DFT results

Within HSE06 hybrid DFT, BaSrZn₂Sn₂ [P3̄m1, #164] (remark: doubtful: the k-mesh, or the interpolation on it, may be too coarse) is found to have an average DOS within approximately ±0.2 eV of the Fermi level of 0.149 states/eV per atom.

Within r2SCAN meta-GGA, ZrSi [Fm3̄m, #225] is found to have an average DOS within approximately ±0.2 eV of the Fermi level of 0.222 states/eV per atom, an average Fermi velocity of 4.641 10⁵ m/s, a Voigt–Reuss–Hill shear modulus of 49.99 GPa, an E_VRH of 131.2 GPa, an E − E(Cmcm) of 229.5 meV atom⁻¹ and a ν_VRH of 0.312.

NiCo₃ [Pm3̄m, #221] was studied in OFR2, where its average DOS within approximately ±0.2 eV of the Fermi level equals 0.988 states/eV per atom, its average Fermi velocity equals 3.339 10⁵ m/s, its spin polarisation in the vicinity of the Fermi level equals -71.49 % and its maximum local spin moment equals 1.716 μ_B.

ZrNbSe4 [P2/m] was studied in rVV10, where its average DOS within approximately ±0.2 eV of the Fermi level equals 0.481 states/eV per atom, its Voigt–Reuss–Hill shear modulus equals 25.83 GPa, its E_VRH equals 63.71 GPa and its ν_VRH equals 0.233.